Computed values

| Compound | Space group | Case | Functional | Result |
|---|---|---|---|---|
| hexagonal N2 Se1 Zr2 (10$\bar{1}$1) | P6$_{3}$/mmc, no. 194 | thickness t = 9.2 Å | hybrid DFT (HSE06) | surface energy 1.69 J/m² |
| tetragonal As4 La2 Pt3 Ru1 | P$\bar{4}$m2, no. 115 | - | hybrid DFT (HSE06) | electronic DOS in a window of about ±0.4 eV centered on the Fermi energy 0.345 states/eV per atom |
| rhombohedral Al1 Cu1 Mo2 Ru4 (11$\bar{2}$0) | R$\bar{3}$m, no. 166 | thickness t = 4.3 Å | hybrid DFT (HSE06) | electronic DOS in a window of about ±0.2 eV centered on the Fermi energy 0.590 states/eV per atom |
| tetragonal Al4 Ge1 Pt1 (101) | P4/mmm, no. 123 | thickness t = 10.3 Å | DFT (PBEsol) | E$_{vac}$ − E$_{F}$ 3.98 eV |
| Ga3Al2N2Sb3 | Cm | - | DFT-LDA | cell volume per atom 19.7 A^3/atom |
| tetragonal Br1 Cl5 Cs2 Ge1 (100) | I4mm, no. 107 | thickness t = 14.7 Å | DFT (PBEsol) | IP 6.74 eV |
| triclinic Ge6 S1 Se1 Te4 | P1, no. 1 | - | DFT-LDA | theoretical maximum bandgap in the neighbourhood of the Fermi energy 0.313 eV; theoretical HOMO-LUMO gap 0.313 eV |
| monoclinic Al2 Ga2 P1 Sb3 | Cm, no. 8 | - | DFT (r2SCAN) | a-axis lattice constant 7.318 Å; b lattice parameter 4.227 Å; lattice constant c 13.98 Å; mass density 4.529 g/cm^3; mean nearest-neighbor separation 2.552 Å; average distance between P and its 4 nearest neighbours 2.494 Å |